First-principles data

Crystal; Space group; Case; Theory; Remark; E_form [eV/atom]
trigonal Pd4Co7Fe; P3m1, No. 156; -; DFT (LDA); doubtful: it includes the strain energy of another functional's geometry; 0.1
orthorhombic In2PdZr; Cmcm, No. 63; -; r2SCAN+rVV10; -; -0.5
monoclinic RhTeBr; P2_1/m, No. 11; -; rVV10; -; -0.5
monoclinic Pt2SnTiSe8; Cm, No. 8; 2D form, 1-layer-thick film; DFT-r2SCAN; doubtful: it includes the strain energy of another functional's geometry; -0.6
trigonal SiBiTe3; P-31m, No. 162; 2D form, 1-layer-thick film; DFT (LDA); -; -0.1
LuRe2; P63/mmc; -; DFT-HSE06; doubtful: it includes the strain energy of another functional's geometry; -0.3
Nb8RuAl3C4; Imm2; -; rev-vdW-DF2; doubtful: it includes the strain energy of another functional's geometry; -0.5
hexagonal Hf3CaN4; P6_3/mmc, No. 194; -; r2SCAN+SOC; doubtful: it includes the strain energy of another functional's geometry; -1.8
HfPtPdCu; I-4m2; -; DFT-r2SCAN; -; -0.8
Sr4Ca6Pd3Ir; P1; -; DFT-r2SCAN; -; -0.4
Ir8SiGe3; Pm; -; DFT-HSE06; -; -0.3
tetragonal Co3Ti2Y; P4/mmm, No. 123; -; optB86b-vdW; doubtful: it includes the strain energy of another functional's geometry; -0.3
rhombohedral Zn3Cd2S2Te3; R3m, No. 160; -; PET-OMat-S (machine-learned potential); -; -0.5
tetragonal ZnAuMg6; I4/mmm, No. 139; -; DFT-HSE06; doubtful: it includes the strain energy of another functional's geometry; -0.2
YSc5SiSe3S2; Cm; -; DFT-PBEsol; -; -1.7
monoclinic KI2; C2/m, No. 12; -; DFT-r2SCAN; -; -1.3
monoclinic W4Se2STe5; Cm, No. 8; -; rev-vdW-DF2; -; -0.3
orthorhombic CoNbTa; Fmmm, No. 69; -; DFT-r2SCAN; -; -0.1
Y2VIrRh2; C2/m; -; optPBE-vdW; -; -0.8
Rh8Sn; I4/mmm; -; PET-OMat-S (machine-learned potential); -; -0.1
WFe2Al; P4/mmm; -; SevenNet-0 (machine-learned potential); -; -0.2
HfTaMnAu9; I4/mmm; -; PET-OMat-S (machine-learned potential); -; 0.0
Pt5Cu6Zn; Immm; -; PET-OMat-S (machine-learned potential); -; -0.2
orthorhombic AgYSi; Pnma, No. 62; -; DFT-PBEsol; -; -0.7
orthorhombic SnHgAg2Se4; Pmn2_1, No. 31; -; DFT (LDA); doubtful: it includes the strain energy of another functional's geometry; -0.1
NbCl3Br; C2/m; -; OFR2; doubtful: it includes the strain energy of another functional's geometry; -1.4
AgZnPSO3; P1; -; DFT-HSE06; -; -1.5
Li2RuSnO6; Pnn2; -; vdW-DF; doubtful: it includes the strain energy of another functional's geometry; -1.5
rhombohedral AlCu3Ag4; R3m, No. 160; -; DFT-r2SCAN; -; 0.1
hexagonal NiHfGe; P6_3mc, No. 186; -; WC; doubtful: it includes the strain energy of another functional's geometry; -0.8
monoclinic PtNiMg4S8; C2/m, No. 12; -; DFT-r2SCAN; -; -1.0
orthorhombic Al3ZrHfSc; Imm2, No. 44; -; PET-OMAD-S (machine-learned potential); -; -0.4